Calculated properties

| crystal | symmetry | system | functional | remark | result |
|---|---|---|---|---|---|
| monoclinic HfO2 | P21/c | Y on Hf's site, net spin 2 μB at charge +1 and 1 μB at charge 0 | HISS | the same atoms are lower as another defect; the carrier changes its orbital on the way; the host also self-traps holes; from an extrapolated curve; such barriers missed their lab check, and real ones can be far lower | classical hole capture barrier at charge 0 from the configuration coordinate diagram 0.07 eV; non-radiative hole-capture barrier by Marcus theory, starting from charge state 0 0.06 eV |
| diamond cubic Si | - | Se-vacancy complex (VSi–SeSi), μ$_{tot}$(q = 0) = 2 μB, μ$_{tot}$(q = -1) = 1 μB | DD-r²SCAN | the spin is unsure; from an extrapolated curve; such barriers missed their lab check, and real ones can be far lower | classical hole capture barrier at charge -1 from the configuration coordinate diagram 1.68 eV |
| β-Si$_3$N$_4$ | - | Ag substituting for Si (AgSi), μ$_{tot}$(q = 0) = 3 μB, μ$_{tot}$(q = -1) = 2 μB | DFT-r2SCAN | from an extrapolated curve; such barriers missed their lab check, and real ones can be far lower | classical hole capture barrier at charge -1 from the configuration coordinate diagram 0.01 eV; non-radiative hole-capture barrier by Marcus theory, starting from charge state -1 0.00 eV |
| α-Al$_2$O$_3$ | - | Ga substituting for Al (GaAl), μ$_{tot}$(q = 0) = 0 μB, μ$_{tot}$(q = -1) = 1 μB | HISS | one charge is never the lowest (negative U); from an extrapolated curve; such barriers missed their lab check, and real ones can be far lower | classical thermal barrier for electron capture from the 1D configuration-coordinate model, starting charge state 0 0.22 eV; electron capture barrier from Marcus theory (initial charge state 0) 0.22 eV |
| wurtzite GaN | - | vacancy-B pair (VGa–BGa), μ$_{tot}$(q = +1) = 2 μB, μ$_{tot}$(q = 0) = 3 μB | DFT-HSE06 | the same atoms are lower as another defect; may be a broken-symmetry spin state; the spin is unsure; from an extrapolated curve; such barriers missed their lab check, and real ones can be far lower | classical hole capture barrier at charge 0 from the configuration coordinate diagram 0.02 eV |
| InGaZnO$_4$ | P2/m | Ga monovacancy (VGa), cation-ordered cell, M = 1 μB at charge -2, M = 0 μB at charge -3 | DD-r²SCAN | one charge is never the lowest (negative U); the same atoms are lower as another defect; the carrier changes its orbital on the way; such barriers missed their lab check, and real ones can be far lower | classical thermal barrier for electron capture from the 1D configuration-coordinate model, starting charge state -2 0.02 eV; electron capture barrier from Marcus theory (initial charge state -2) 0.05 eV; non-radiative hole-capture barrier by Marcus theory, starting from charge state -3 0.22 eV |
| 4H-SiC | P6$_3$mc | Ta interstitial defect (Ta$_{i}$), μ$_{tot}$(q = +2) = 1 μB, μ$_{tot}$(q = +1) = 0 μB | DFT-HSE06 | from an extrapolated curve; such barriers missed their lab check, and real ones can be far lower | classical hole capture barrier at charge +1 from the configuration coordinate diagram 1.63 eV |
| Si2N2O | Cmc21 | vacancy of O, net spin 0 μB at charge +2 and 1 μB at charge +1 | DD-r²SCAN | one charge is never the lowest (negative U); from an extrapolated curve; such barriers missed their lab check, and real ones can be far lower | classical thermal barrier for electron capture from the 1D configuration-coordinate model, starting charge state +2 1.42 eV |
| α-quartz SiO2 | P3221 | vanadium (V, which isn't a vacancy) on Si's site, net spin 1 μB at charge 0 and 2 μB at charge -1 | HISS | such barriers missed their lab check, and real ones can be far lower | classical thermal barrier for electron capture from the 1D configuration-coordinate model, starting charge state 0 1.00 eV; electron capture barrier from Marcus theory (initial charge state 0) 0.96 eV |
| zinc-blende SiGe | - | F interstitial defect (F$_{i}$), chemically ordered alloy, total spin moment of 0 μ_B in the +1 charge state and 1 μ_B in the 0 charge state | DFT-r2SCAN | the same atoms are lower as another defect; one charge is never the lowest (negative U); such barriers missed their lab check, and real ones can be far lower | classical hole capture barrier at charge 0 from the configuration coordinate diagram 0.09 eV |
| zinc-blende GaAs | F-43m | Ti on Ga's site, net spin 1 μB at charge 0 and 2 μB at charge -1 | DFT-HSE06 | such barriers missed their lab check, and real ones can be far lower | classical thermal barrier for electron capture from the 1D configuration-coordinate model, starting charge state 0 0.03 eV; electron capture barrier from Marcus theory (initial charge state 0) 0.03 eV |
| beta-Ga2O3 | C2/m | vacancy of O, on the O site with 3 Ga neighbours at a mean 1.91 Å, net spin 0 μB at charge +2 and 1 μB at charge +1, in a metastable form at charge +2 | HISS | one charge is never the lowest (negative U); one vibration describes it poorly; from an extrapolated curve; such barriers missed their lab check, and real ones can be far lower | classical thermal barrier for electron capture from the 1D configuration-coordinate model, starting charge state +2 0.06 eV; electron capture barrier from Marcus theory (initial charge state +2) 0.03 eV |
| HfZrO4 | Pc | Mn on Hf's site, net spin 3 μB at charge 0 and 4 μB at charge -1 | DFT-r2SCAN | the host also self-traps holes; such barriers missed their lab check, and real ones can be far lower | classical hole capture barrier at charge -1 from the configuration coordinate diagram 0.06 eV; non-radiative hole-capture barrier by Marcus theory, starting from charge state -1 0.02 eV |
| diamond-cubic Ge | - | substitutional Co atom (CoGe), μ$_{tot}$(q = -1) = 2 μB, μ$_{tot}$(q = -2) = 3 μB | DD-r²SCAN | depends on the cell's size; this level is far from its measurements; such barriers missed their lab check, and real ones can be far lower | classical thermal barrier for electron capture from the 1D configuration-coordinate model, starting charge state -1 0.52 eV; electron capture barrier from Marcus theory (initial charge state -1) 0.95 eV; non-radiative hole-capture barrier by Marcus theory, starting from charge state -2 0.79 eV |
| m-ZrO$_2$ | - | H interstitial defect (H$_{i}$), net spin moment: 1 μB for charge 0, 0 μB for charge -1, metastable defect configuration for charge 0 | DFT-r2SCAN | one charge is never the lowest (negative U); the host also self-traps holes; from an extrapolated curve; such barriers missed their lab check, and real ones can be far lower | classical hole capture barrier at charge -1 from the configuration coordinate diagram 0.07 eV |